Simulation summary

PBEsol run on Ni4Pt3 (11-20) surface (#166), 4.0 Å film finished: surface energy = 2.35 J/m²
r²SCAN run on HgGeSe (100) surface (#31), 7.8 Å film finished: surface energy = 0.21 J/m²
LDA run on Ga2Ir4SrGe4 (001) surface (#121), 4.5 Å film (remark: doubtful: it includes the strain energy of another functional's geometry) finished: surface energy = 1.93 J/m²
MACE-MPA-0 (machine-learned potential) run on filled β-Mn-type Pt2Mo3N (001) surface, 3.4 Å film finished: surface energy = 2.35 J/m²
r²SCAN run on Hf5CuZn4 (P4/mmm), (101) surface, 9.5 Å film finished: surface energy = 2.15 J/m²
PBEsol run on WNiCa2O6 (010) surface (#14), 8.3 Å film finished: surface energy = 1.36 J/m²
HISS run on CuAg5 (110) surface (#123), 6.0 Å film (remark: doubtful: it includes the strain energy of another functional's geometry) finished: surface energy = 0.93 J/m²
r²SCAN run on HfSrP2 (11-20) surface (#160), 7.6 Å film finished: surface energy = 0.95 J/m²
SCAN+rVV10 run on GaIr2CaSi (100) surface (#129), 4.1 Å film (remark: doubtful: it includes the strain energy of another functional's geometry) finished: surface energy = 1.79 J/m²
LDA run on antifluorite magnesium methanide (111) surface, 18.8 Å film finished: surface energy = 0.94 J/m²
r2SCAN+SOC run on Pt2LaGe (100) surface (#62), 3.8 Å film (remark: doubtful: it includes the strain energy of another functional's geometry) finished: surface energy = 1.18 J/m²
PBEsol run on Nb2Ti5 (001) surface (#15), 10.7 Å film (remark: doubtful: the cells may differ in a second way, such as a distortion that only some of them made, so their differences needn't come from the stated change) finished: surface energy = 2.18 J/m²